Computed values

## NiAl3 (Pmmm), Ni-site Cu (Cu_Ni), site fraction 1/8
DFT-PBEsol results
remark: doubtful
ΔE_sub: 0.79 eV

## Mn2CoBi3S6 (C2/m)
DFT-PBEsol results
atomic volume: 19.7 Å³ per atom

## Fe2Co3Pt4 (C2/m)
PET-OMat-S (machine-learned potential) results
isotropic shear modulus μ (Hill approximation): 123.8 GPa
Young's modulus (Voigt–Reuss–Hill average): 301.6 GPa
polycrystalline Poisson's ratio ν (Hill average): 0.218

## Ag2Sn (C2/m)
DFT-r2SCAN results
cell parameter a: 9.770 Å
length of lattice vector b: 4.247 Å
c: 6.004 Å

## Sc5CSe4 (I4/m), neutral missing Sc atom (v_Sc) (6-fold site), 30-atom host supercell, chemical potentials taken from the elemental phases
AM05 results
remark: doubtful: it includes the strain energy of another functional's geometry
formation energy: 2.26 eV

## Rh3Cu7 (C2/m)
HSEsol results
density of electronic states g(E) within roughly 0.2 eV on either side of the Fermi level: 0.515 states/eV per atom

## Ru2CoAl3 (P4/nmm)
DFT-HSE06 results
density of electronic states g(E) within roughly 0.4 eV on either side of the Fermi level: 0.352 states/eV per atom

## K2AgVSe4 (Fddd), (100) surface, 7.3 Å film
DFT (LDA) results
maximum site-projected spin moment: 2.699 Bohr magnetons

## ZrZn3(0001) (P6_3/mmc), d_slab = 4.3 Å
DFT-r2SCAN results
calculated E_gap: 0.00 eV

## MgLa3AlS7 (P6_3), S-site P (P_S) (site 3 of 3), site fraction 1/14
DFT-PBEsol results
net spin magnetic moment per cell: 1 Bohr magnetons
maximum site-projected spin moment: 0.367 Bohr magnetons

## L12 NbRh3, Nb-site Pd (Pd_Nb), Pd doping level: 25%
LDA (VWN) results
density of electronic states g(E) within roughly 0.4 eV on either side of the Fermi level: 0.999 states/eV per atom

## Sc5Bi4Se, slab cut parallel to the (001) plane, thickness t ≈ 15 Å (ordered-cell indices), As substitution at the outermost Bi sites
optPBE-vdW results
E_vac − EF: 3.81 eV

## Ca2Pt2In3Ga (Cm), Ca-site Hf (Hf_Ca) (next to 3 Ga, 7 In and 3 Pt), site fraction 1/8
DFT-HSE06 results
ΔE_sub: 1.03 eV

## ordered Mg0.25Cd0.75Te (I-42m), neutral missing Cd atom (v_Cd) (site 1 of 2), 40-atom host supercell, chemical potentials taken from the elemental phases
r2SCAN+D4 results
remark: doubtful
formation energy: 3.16 eV

## La3FeGa3Ge2(10-10) (P-62m), d_slab = 18.5 Å
DFT-HSE06 results
density of electronic states g(E) within roughly 0.2 eV on either side of the Fermi level: 0.184 states/eV per atom

## BaSrGa2Al2 (P4mm)
r2SCAN+D3(BJ) results
density of electronic states g(E) within roughly 0.4 eV on either side of the Fermi level: 0.273 states/eV per atom

## Au5Ag6Ga, (001) film, about 12 Å thick ({110} on the underlying tetragonal axes)
DFT-PBEsol results
cell parameter a: 4.022 Å
length of lattice vector b: 8.335 Å
average nearest-neighbor distance: 2.795 Å
geometric thickness (center to center of the outermost atoms): 10.03 Å

## Hf2Ni2Zn3(100) (C2/m), d_slab = 8.2 Å
vdW-DF-C09 results
E_vac − EF: 3.44 eV

## Cs2CaZn2SeS3 (Cm)
DFT-PBEsol results
direction-averaged hole mass mh (harmonic mean): 0.674 m_e
isotropic shear modulus μ (Hill approximation): 18.59 GPa
Young's modulus (Voigt–Reuss–Hill average): 46.57 GPa
frequency of the highest optical mode at Γ in the computed cell: 315.6 cm⁻¹
mixing energy relative to Cs2CaZn2S4 and Cs2CaZn2Se4 in the C2/m structure: 0.298 meV atom⁻¹
polycrystalline Poisson's ratio ν (Hill average): 0.253

## Rb2In2As2O (C2/m)
MACE-MPA-0 (machine-learned potential) results
B0: 25 GPa

## CaMg2Ir(001) (Cmcm), d_slab = 12.0 Å
DFT-HSE06 results
remark: doubtful: it includes the strain energy of another functional's geometry
surface energy σ: 0.85 J/m²

## SrCa5O6(010) (C2/m), d_slab = 10.3 Å
r2SCAN+D3(BJ)-ATM results
electron affinity χ: 1.15 eV

## BaPdAs(11-20) (P-6m2), d_slab = 10.8 Å
PET-MAD-S 1.6 (machine-learned potential) results
surface energy σ: 0.84 J/m²

## BaCu2Al (R-3m)
r2SCAN-L results
calculated E_gap: 0.00 eV

## LaTiAlGe2 (I-4m2), neutral missing Ti atom (v_Ti), 25-atom supercell
DFT-r2SCAN results
average nearest-neighbor outward relaxation at the defect site: -0.053 Å
maximum change in position of a host atom: 0.067 Å

## Nb4SiBi2, slab cut parallel to the (100) plane, thickness t ≈ 10 Å (ordered-cell indices), V substitution at the outermost Nb sites
DFT-HSE06 results
calculated E_gap: 0.00 eV

## CaAg4P2 (Cmmm)
DFT-HSE06 results
B0: 81 GPa

## TaFeGe (P-62m)
DFT-PBEsol results
atomic volume: 13.7 Å³ per atom

## Li4CuCl5 (R3m), neutral missing Cl atom (v_Cl) (site 4 of 5), 40-atom host supercell, chemical potentials taken from the elemental phases
DFT (LDA) results
remark: doubtful: it includes the strain energy of another functional's geometry
formation energy: 5.01 eV

## Na2H4NiSe2O10 (P-1), Se-site Te (Te_Se), site fraction 1/4
DFT-r2SCAN results
remark: doubtful: the cell isn't fully relaxed
calculated largest energy gap near the Fermi level: 2.619 eV
calculated gap between the highest occupied and lowest unoccupied levels: 2.619 eV

## SrNiSnSi (Pm)
DFT-r2SCAN results
density of electronic states g(E) within roughly 0.4 eV on either side of the Fermi level: 0.454 states/eV per atom
mixing energy relative to SrNiSi2 and SrNiSn2 in the Cmcm structure: 54.04 meV atom⁻¹

## LaNi3PtGa6 (Amm2)
DFT-HSE06 results
density of electronic states g(E) within roughly 0.4 eV on either side of the Fermi level: 0.310 states/eV per atom
mixing energy relative to LaPt4Ga6 and LaNi4Ga6 in the P-6m2 structure: -3.246 meV atom⁻¹